Be<sub>2</sub>Pa<sub>3</sub>Si<sub>4</sub> [C2/m] by r²SCAN => real permittivity ε′ at 633 nm 3.8, ε<sub>2</sub> at 633 nm 13
La<sub>2</sub>P<sub>2</sub>Pt [P6<sub>3</sub>/mmc] by r²SCAN => absorption cross section per unit volume of a small sphere in water from 400 to 700 nm 12 μm²/μm³, absorption cross section per unit volume of a small sphere in water from 700 to 1350 nm 4.7 μm²/μm³
BeCsCuS<sub>2</sub> [Cmme] by r²SCAN => formation energy -1.02 eV/atom
Rb<sub>3</sub>S<sub>8</sub>TlW<sub>2</sub> [P-3m1] by r2SCAN+rVV10 shifted to the HSE06 gap => computed excess of the optical onset over the energy gap 0.20 eV, optical absorption edge at 10 μm⁻¹ (direct transitions only) 2.60 eV, α at 589 nm (direct transitions only) 0.00 per μm, ideal PCE at 0.5 μm absorber thickness (direct transitions only) 9.7 %
C<sub>6</sub>H<sub>13</sub>NO<sub>3</sub> [P-1] by r2SCAN+rVV10 => EFG tensor eigenvalue V<sub>zz</sub> for N -3.51 ×10²¹ V/m², EFG asymmetry (N) 0.86, N NQCC (absolute value) 1.74 MHz, N NQR frequency ν<sub>NQR</sub> (highest line) 1.67 MHz
Ir4Zn [I4/m] by r²SCAN => absorption cross section per unit volume of a small sphere in water from 400 to 700 nm 6.7 μm²/μm³, absorption cross section per unit volume of a small sphere in water from 700 to 1350 nm 2.1 μm²/μm³
CdPb<sub>3</sub>Se<sub>4</sub> [R-3m] by r2SCAN+rVV10 => energy offset between the first and second valence bands 1.04 eV
Al<sub>11</sub>CaCr [C2/m] by r²SCAN => shear modulus 49.2 GPa, E 122 GPa, Poisson ratio 0.24, density ρ 2.91 g/cm3, bulk modulus 78.9 GPa, A^U 0.18
Pd<sub>2</sub>RhSc<sub>6</sub> [Immm] by r²SCAN => atomic volume 20.1 A^3/atom
C<sub>10</sub>H<sub>26</sub>Cl<sub>2</sub>MgN<sub>6</sub>O<sub>8</sub> [P-1] by r2SCAN+rVV10 shifted to the HSE06 gap => RI (long-wavelength limit) 1.66, electronic dielectric constant 2.76, refractive index at a wavelength of 589 nm 1.69, long-wavelength birefringence 0.285, Δn(589 nm) 0.324, constringence 28
ScNi4P2 [P42/mnm] by r²SCAN => shear modulus 80.7 GPa, E 213 GPa, Poisson ratio 0.32, density ρ 6.75 g/cm3, bulk modulus 193 GPa, A^U 0.20
Cs<sub>3</sub>Mo<sub>3</sub>NdO<sub>12</sub> [Pnma] by HSE (remark: 4f levels left out) => computed E<sub>gap</sub> 5.27 eV
B<sub>4</sub>BiH<sub>3</sub>O<sub>9</sub> [P-1] by r2SCAN+rVV10 => shear modulus 25.8 GPa, E 64.9 GPa, Poisson ratio 0.26, density ρ 3.91 g/cm3, bulk modulus 36.5 GPa, A^U 3.1
Ca3Cu6Zn2 [Im-3m] by r²SCAN => bare intraband plasma frequency ħω_p 4.34 eV, position of the lowest plasmon resonance 11.61 eV, −ε′/ε″ (633 nm) 1.1, α<sub>s</sub> (opaque sample) 29 %, daylight transmittance of a 10 nm film 42 %, absorptive part ε<sub>2</sub> of the interband dielectric function averaged from 800 to 2500 nm 34
AgNa<sub>2</sub>NiO<sub>4</sub> [P2/m] by HSE => computed min. direct gap 1.92 eV
Zr5Ga [P-62m] by r²SCAN => EFG tensor eigenvalue V<sub>zz</sub> for Ga -1.53 ×10²¹ V/m², EFG asymmetry (Ga) 0.00, Ga NQCC (absolute value) 6.33 MHz, Ga NQR frequency ν<sub>NQR</sub> (highest line) 3.16 MHz